First-principles data

| Compound | System | Theory | Dipole moment [D] |
|---|---|---|---|
| gaseous SnCl2(NH2) | name: amidodichlorotin | ωB97M-V without VV10//ωB97X-D3(BJ) | 3.73 |
| gaseous WOCl4(NHMe2) | name: tetrachloro(dimethylamine)oxotungsten | ωB97M-V without VV10//ωB97X-D3(BJ) | 4.64 |